DFT results

Formula	Symmetry	System	Functional	Substitution energy [eV]
Bi2IrMg6	P31m, trigonal	Ag atom occupying an Ir lattice site (AgIr), 1 in 6	MACE-MPA-0 (machine-learned potential)	0.84